Task: estimate the DFT-PBEsol result for the (101) surface of SrCo2P2 [I4/mmm] (film thickness 3.5 Å).
Answer: nearest-neighbor distance averaged over all atoms 2.309 angstrom, separation of the film's two opposite outermost atomic planes 2.399 angstrom and min. internuclear distance 2.120 angstrom

Q: What does r2SCAN+rVV10 give for the (11-20) surface of MgZn4S5 [R3m] (7.8 Å film)?
A: The E_vac − E_CBM is 3.20 eV.

Q: What does DFT (LDA) give for TiNbAl6 [Cmmm]?
A: The atomic volume is 15.2 Å³/atom.

Q: What does DFT (LDA) give for an isolated sheet of α-gallium germanium telluride (1L)?
A: The calculated lowest direct bandgap is 0.838 eV.

Task: estimate the DFT-PBE result for HfTa2Nb2C5 [Cm].
Answer: N(E) within ~0.4 eV of E_F 0.304 states/eV per atom

Task: estimate the DFT (LDA) result for an isolated sheet of CdI2-type magnesium diiodide (1L).
Answer: E_vac − E_CBM 3.10 eV

Q: What does PBE+D3(BJ) give for chlorine substituting for sulfur (ClS) in HfSTe [P-6m2] (1/8 substitution)?
A: The N(E) within ~0.4 eV of E_F is 0.592 states/eV per atom.

Task: estimate the HSE03 result for the (100) surface of GeSc2Se2Te2 [Imm2] (8.6 Å film).
Answer: ionization potential (IP) 4.78 eV